Computed values

With GFN1-xTB (tight binding), we obtain for wurtzite GaP (P63mc) (+2.4% biaxial strain in the (10-10) plane) an energy relative to the unstrained cell of 11.10 meV/atom and a mean in-plane stress, positive in tension of 3.175 GPa.
With DFT (PBEsol), we obtain for HfRhPtZn (I-4m2) a volume of 15 Å³ per atom.
Calculations on CePdBi (P63/mmc, no. 194) with HISS yield a volume of 26 Å³ per atom.
With HISS, we obtain for ZrTiN2 (C2/m, no. 12) a volume of 11 Å³ per atom.
With SG4, we obtain for TaCu2Al (P4/mmm, no. 123) an energy of formation of 0.0 eV per atom.
Calculations on HfGeSe4 (I41/a) (+1.2% uniaxial strain along [100]) with r2SCAN+D3(BJ) yield a density of states within about 0.4 eV of the Fermi level of 0.239 states/eV per atom.
With DFT (r2SCAN), we obtain for LaNi2P2 (I4/mmm) (at 6 GPa) (remark: without LO-TO splitting) a top optical phonon of 339 cm⁻¹.
With PET-OMat-S (machine-learned potential), we obtain for Sc6Bi3SbTe2 (C2, no. 5) a shear modulus (Hill average) of 28.69 GPa, a Young's modulus (Hill average) of 73.83 GPa, a highest zone-centre vibration of the computed cell of 200.1 cm⁻¹, an energy of mixing from Sc3Sb2Te and Sc3Bi2Te in the Immm structure of -0.018 meV/atom, a Poisson's ratio (Hill average) of 0.287 and a longitudinal speed of sound in a polycrystal of 3.801 km/s.
Calculations on Cu2CrS4 (P-42m, no. 111) (+1% biaxial strain in the (001) plane) with DFT-LDA yield an energy relative to the unstrained cell of 1.387 meV/atom and a mean in-plane stress, positive in tension of 1.403 GPa.
Calculations on Cs2CdSnCl6 (Fm-3m, no. 225) with DFT (r2SCAN) yield a hole mass (harmonic mean over directions) of 0.606 m_e.
Calculations on Mg3HgS4 (Cmmm) (+3.6% shear strain between [100] and [010]) with DFT (r2SCAN) (remark: without LO-TO splitting) yield a top optical phonon of 320 cm⁻¹.
Calculations on Cu3NbSeTe3 (R3m, no. 160) with PET-OMAD-S (machine-learned potential) yield a volume of 24 Å³ per atom.